DFT results

C26H22CuN8O12 (P-1) by HSE -> sizes of the largest moments within atomic spheres (Cu) 0.73 μB